ordered Cd₀.₇₅Zn₀.₂₅Se (space group Pm, No. 6), +2.4% uniaxial strain parallel to [100]; MS2; calculated band gap: 0.91 eV
cubic SrSnO₃ (space group Pm3̄m, No. 221); GW (G0W0 from PBE); calculated band gap: 2.33 eV [expt.: SrSnO3 (perovskite, Pnma): optical gap = 4.06 eV]
Li2ClI (space group R-3m), -3.6% biaxial strain in the (10-10) plane, other dimensions held; GW (G0W0 from PBE); calculated band gap: 5.08 eV
ScAl₃O₆ (space group P3̄m1, No. 164), -2% isotropic strain within the (0001) plane; GW (G0W0 from PBE); calculated band gap: 6.85 eV
ordered FeS₀.₇₅Te₀.₂₅ (space group P4mm, No. 99), (001) in-plane biaxial strain of +3%, no out-of-plane cell relaxation; vdW-DF (remark: doubtful); calculated band gap: 0.00 eV
SiGe (space group P-6m2), +1.6% biaxial strain in the (0001) plane, other dimensions held; PBE0; calculated band gap: 1.55 eV [expt.: Si0.5Ge0.5 (alloy, amorphous): optical gap = 1.45 eV (film, hydrogenated a-Si,Ge:H, about 50 at.% Ge, glow discharge, Tauc plot)]
TiSSe, sheet, uniaxially strained in-plane by -1.2%, normal to a shortest lattice vector; GFN1-xTB (tight binding) (remark: doubtful: so small a gap may close between the k-points); calculated band gap: 0.07 eV
Mo₆IrAu (space group Pm3̄, No. 200), (110) in-plane biaxial strain of +3%, no out-of-plane cell relaxation; rev-vdW-DF2; calculated band gap: 0.00 eV